Calculated properties

Compound & Case & Method & Remark & Electron affinity χ [eV] \\
\hline
InSbTe3 & sheet & r2SCAN & doubtful & 4.5 \\